crystal  space group  functional  result
BaAg4Sb2  P42/mnm  r2SCAN  volume 24.3 Å³/atom
Ti4C2BiAs  P-6m2, hexagonal  r2SCAN  electrons per atom (filled shells, Bi 6p) 3.5; band centre from the Fermi level (filled shells, Bi 6p) -3.99 eV; electrons per atom (filled shells, As 4s) 1.6; band centre from the Fermi level (filled shells, As 4s) -11.13 eV; electrons per atom (filled shells, As 4p) 3.7; band centre from the Fermi level (filled shells, As 4p) -3.24 eV
Tl2CdMnF6  Fm-3m  r2SCAN+U  density 7.09 g/cm³
Li4Ag3CaF12  Im-3, cubic  r2SCAN shifted to the HSE06 gap  onset of direct absorption at 10 per μm 3.89 eV; direct absorption at 589 nm 0.00 per μm; efficiency of an ideal solar cell 0.5 μm thick by direct absorption 0.5 %